First-principles data

[TM] Nb₃In (Pm3̄n) (remark: doubtful: the average over energy may be far from the value at the Fermi level itself, and can even change the other way): density of states within about 0.4 eV of the Fermi level = 1.321 states/eV per atom
[WC] TiFe₂Al (P4/mmm): density of states within about 0.4 eV of the Fermi level = 1.132 states/eV per atom, spin polarisation near the Fermi level = -29.59 %, largest spin moment on one atom = 0.314 μB
[PBEsol] V₅Pt (Cmmm): density of states within about 0.4 eV of the Fermi level = 0.874 states/eV per atom
[LDA] Fe6SiGe (Pm-3), 1 + 1 superlattice: density of states within about 0.4 eV of the Fermi level = 0.926 states/eV per atom, spin polarisation near the Fermi level = 6.12 %, shear modulus (Hill average) = 99.13 GPa, Young's modulus (Hill average) = 257.9 GPa, highest zone-centre vibration of the computed cell = 401.6 cm⁻¹, largest spin moment on one atom = 1.912 μB
[HSE06] LaCo (P6₃/mmc): density of states within about 0.4 eV of the Fermi level = 0.473 states/eV per atom, spin polarisation near the Fermi level = 11.00 %, largest spin moment on one atom = 1.433 μB
[PBEsol] SrNiCuGe (P63mc): density of states within about 0.4 eV of the Fermi level = 0.493 states/eV per atom
[mBEEF] NbSeS (R3m), 1 + 1 superlattice: density of states within about 0.4 eV of the Fermi level = 0.533 states/eV per atom
[BEEF-vdW] Nb₂Pd₃Pt₃ (Pmmm), 1/1 superlattice: density of states within about 0.4 eV of the Fermi level = 0.530 states/eV per atom